{"compound": "(301)-oriented CaSrSi surface", "space_group": "Pnma, orthorhombic", "method": "r²SCAN", "γ_surf [J m-2]": 0.6}
{"compound": "(40-1)-oriented TaOI2Cl surface", "space_group": "C2/m, monoclinic", "method": "r2SCAN+rVV10", "γ_surf [J m-2]": 0.1}
{"compound": "BiAuBa2", "space_group": "Fm-3m, cubic", "method": "HSE", "calculated bandgap energy [eV]": 0.8}
{"compound": "In2MgSr2N4", "space_group": "P-6m2, hexagonal", "method": "r²SCAN", "formation energy [eV atom⁻¹]": -0.5}
{"compound": "Pd8Si", "space_group": "P-31m, trigonal", "method": "r²SCAN", "magnetic moment [μB/atom]": 0.0}
{"compound": "Si2CO6", "space_group": "I41/amd, tetragonal", "method": "r2SCAN+rVV10", "formation energy [eV atom⁻¹]": -2.5}
{"compound": "Si6B7P7H36", "space_group": "P2", "method": "r²SCAN", "optical dielectric constant calculated with r2SCAN": 1.96}
{"compound": "MoTi2N4", "space_group": "P63/m, hexagonal", "method": "r²SCAN", "calculated direct band gap [eV]": 0.60}
{"compound": "CdScCeH7", "space_group": "C2/m, monoclinic", "method": "r²SCAN", "formation energy [eV atom⁻¹]": -0.4}
{"compound": "Co3Cu2O5", "space_group": "C2/m, monoclinic", "method": "r2SCAN+U", "volume [Å3/atom]": 10}
{"compound": "TiTe5", "space_group": "Cmcm, orthorhombic", "system": "non-spin-polarized", "method": "r2SCAN+rVV10", "formation energy [eV atom⁻¹]": -0.4}
{"compound": "Ga2CoO5", "space_group": "R-3m, rhombohedral", "method": "r2SCAN+U", "volume [Å3/atom]": 11}